DFT results

r2SCAN+D3(BJ) run on CFN (Pmmn) finished: volume = 17.0 Å³/atom